First-principles data

When a boron substitutional on silicon (B_Si) in zinc blende silicon carbide (charge -1, no free-carrier scattering, 1e20 defects/cm³) is calculated with r2SCAN + T-matrix and Boltzmann transport (remark: this method missed its lab check on dopants that give free carriers), the average phonon-defect scattering rate at 2 THz due to the mass difference only is 0.024 ns⁻¹, the average phonon-defect scattering rate at 3 THz due to the mass difference only is 0.12 ns⁻¹, the average phonon-defect scattering rate at 4 THz due to the mass difference only is 0.40 ns⁻¹, the average phonon-defect scattering rate at 6 THz due to the mass difference only is 2.1 ns⁻¹, the average phonon-defect scattering rate at 8 THz due to the mass difference only is 8.2 ns⁻¹ and the average phonon-defect scattering rate at 12 THz due to the mass difference only is 63 ns⁻¹.